{"formula": "(001) Zr3ZnO surface", "sg": "Cmcm", "xc": "LDA", "surface energy σ [J m⁻²]": 2.1}
{"formula": "(11-24) BiInTeO6 surface", "sg": "P-31c", "xc": "r2SCAN", "surface energy σ [J m⁻²]": 0.9}
{"formula": "SrPrInO4", "sg": "P212121", "case": "(001) surface", "xc": "r2SCAN", "surface energy σ [J m⁻²]": 1.0}
{"formula": "(0001) MgMnTi2O6 surface", "sg": "R3", "xc": "r2SCAN", "surface energy σ [J m⁻²]": 1.1}
{"formula": "(116) ThMn2Ge2 surface", "sg": "I4/mmm", "xc": "r2SCAN", "surface energy σ [J m⁻²]": 1.4}
{"formula": "(0001) Zn2Sn3O8 surface", "sg": "P63mc", "xc": "r2SCAN", "remark": "may be polar", "surface energy σ [J m⁻²]": 0.6}
{"formula": "Ag2In2SeS3", "sg": "C2", "case": "(11-1) surface", "xc": "r²SCAN+rVV10", "surface energy σ [J m⁻²]": 0.5}
{"formula": "Cu16Cd8Si7CSe24S8", "sg": "Cm", "case": "(11-2) surface", "xc": "r2SCAN", "surface energy σ [J m⁻²]": 0.4}
{"formula": "CaYIn", "sg": "P63/mmc", "case": "(10-13) surface", "xc": "r2SCAN", "surface energy σ [J m⁻²]": 0.9}
{"formula": "Ti2Se", "sg": "Pnma", "case": "(100) surface", "xc": "r2SCAN", "surface energy σ [J m⁻²]": 1.2}
{"formula": "(-211) CuGa8(BF4)7F4 surface", "sg": "P1", "xc": "r2SCAN", "surface energy σ [J m⁻²]": 0.1}
{"formula": "(21-31) Er2PdSi3 surface", "sg": "P6/mmm", "xc": "r2SCAN", "surface energy σ [J m⁻²]": 1.5}